Simulation summary

r2SCAN run on CoNi₂Os₂Pt₄ in #139 finished: mean atomic volume = 13.6 A^3/atom
r2SCAN run on LiAlSi₂N₄ in #31 finished: D_calc = 3.14 g/cm3, decomposition energy (negative if stable) = 39 meV per atom, cohesive energy Ec = 5.57 eV per atom